First-principles data

Q: What does r2SCAN+rVV10 give for a V_O–F complex near the a-HfO2/1L-WS2 interface (in the amorphous HfO2, 1.1 Å away from interface 1) (remark: one site in one model; shallow levels aren't counted)?
A: The stable charge state across the band gap of monolayer WS2 is 1 e.